ZnInGaO4 (IGZO) (space group R3m), Sr dopant on a Ga site, ordered cell, q = -1, no phonon-electron scattering, isotropic average by PBEsol (partly with r2SCAN force constants) + T-matrix and Boltzmann transport (remark: the same calculation in r2SCAN missed its lab check on dopants that give free carriers; the defect's scattering is probably a little low; the real, disordered material conducts heat much less well) → lattice thermal conductivity at 300 K (1e17 defects/cm³) 22.7 W/(m K), lattice thermal conductivity at 300 K (1e18 defects/cm³) 22.6 W/(m K), lattice thermal conductivity at 300 K (1e19 defects/cm³) 21.6 W/(m K), lattice thermal conductivity at 300 K (1e20 defects/cm³) 17.4 W/(m K), lattice thermal conductivity at 300 K (1e21 defects/cm³) 10.2 W/(m K)
β-trisilicon tetranitride, Pb dopant on a Si site, charge state 0, defect concentration 1×10²⁰ cm⁻³, orientational average by PBEsol (partly with r2SCAN force constants) + T-matrix and Boltzmann transport (remark: the same calculation in r2SCAN missed its lab check; this method makes the pure crystal's conductivity far too high) → lattice thermal conductivity at 300 K (free paths limited by boundaries to 20 nm) 15.4 W/(m K), lattice thermal conductivity at 300 K (free paths limited by boundaries to 100 nm) 25.7 W/(m K), lattice thermal conductivity at 300 K (free paths limited by boundaries to 1000 nm) 34.1 W/(m K)
bixbyite In2O3 (space group Ia-3), Ba on In's site, S6-symmetric In site, charge -1, no free-carrier scattering, 1e20 defects/cm³ by HSE06 (partly with r2SCAN force constants) + T-matrix and Boltzmann transport (remark: the same calculation in r2SCAN missed its lab check on dopants that give free carriers; the defect's scattering is probably a little low; rough, as an atom is too loosely held to be harmonic) → lattice thermal conductivity at 300 K (with only the defect's force-constant change) 10.0 W/(m K)
3C-carborundum, Pt dopant on a Si site, defect charge +1, spin moment 1 μB, 1×10²⁰ defects per cm³, phonon-electron scattering not included by r2SCAN + T-matrix and Boltzmann transport (remark: this method missed its lab check on dopants that give free carriers; leaves out scattering by the defect's spin or reorientation; rough, as its electronic state depends on the k-points; sensitive to a small gap between the defect's levels) → lattice thermal conductivity at 300 K (with only the defect's mass change) 174 W/(m K)
alpha-gallium sesquioxide (space group R-3c), Mn dopant on a Ga site, orientation-averaged, defect charge +1, spin moment 3 μB, concentration 1·10²⁰ cm⁻³, neglecting scattering by free electrons and holes by PBEsol (partly with r2SCAN force constants) + T-matrix and Boltzmann transport (remark: the same calculation in r2SCAN missed its lab check on dopants that give free carriers; leaves out scattering by the defect's spin or reorientation) → lattice thermal conductivity at 300 K (with only the defect's mass change) 15.2 W/(m K)
wurtzite AlN (space group P63mc), Pt on Al's site, charge +1, 2 unpaired electrons, no free-carrier scattering, 1e20 defects/cm³ by r2SCAN + T-matrix and Boltzmann transport (remark: this method missed its lab check on dopants that give free carriers; the defect's scattering is probably a little low; leaves out scattering by the defect's spin or reorientation) → lattice thermal conductivity at 300 K (perpendicular to c) 104 W/(m K), lattice thermal conductivity at 300 K (along c) 113 W/(m K)
MgO (space group Fm-3m), Re on Mg's site, charge +2, 3 unpaired electrons, no free-carrier scattering, 1e20 defects/cm³ by HSE06 (partly with r2SCAN force constants) + T-matrix and Boltzmann transport (remark: the same calculation in r2SCAN missed its lab check on dopants that give free carriers; the defect's scattering is probably a little low; leaves out scattering by the defect's spin or reorientation) → lattice thermal conductivity at 300 K (with only the defect's force-constant change) 48.7 W/(m K)
zinc-blende boron monophosphide (space group F-43m), H dopant on a P site, charge state -1, 1 unpaired electron, off-center H, free-carrier scattering neglected by HSE06 (partly with r2SCAN force constants) + T-matrix and Boltzmann transport (remark: the same calculation in r2SCAN missed its lab check on dopants that give free carriers; leaves out scattering by the defect's spin or reorientation; from a small supercell, whose images affect the defect strongly) → lattice thermal conductivity at 300 K (1e17 defects/cm³) 533 W/(m K), lattice thermal conductivity at 300 K (1e18 defects/cm³) 510 W/(m K), lattice thermal conductivity at 300 K (1e19 defects/cm³) 382 W/(m K), lattice thermal conductivity at 300 K (1e20 defects/cm³) 166 W/(m K)
wurtzite zinc monoxide, Pb dopant on a Zn site, electrically neutral, 1x10^20 defects/cc by HSE06 (partly with r2SCAN force constants) + T-matrix and Boltzmann transport (remark: the same calculation in r2SCAN missed its lab check) → lattice thermal conductivity at 300 K (perpendicular to c) 26.0 W/(m K), lattice thermal conductivity at 300 K (along c) 28.8 W/(m K)